DFT results

compound  space group  case  functional  unit-cell edge length a [angstrom]  lattice parameter b [angstrom]  unit-cell edge length c [angstrom]  crystal density [g/cc]  average nearest-neighbor distance [angstrom]  shortest bond length from Ba to its first coordination sphere [angstrom]
BaSrHfTiO₆  Pmmm, no. 47  +2% isotropic strain within the (100) plane  PBEsol  4.012  5.801  5.805  6.727  2.174  2.888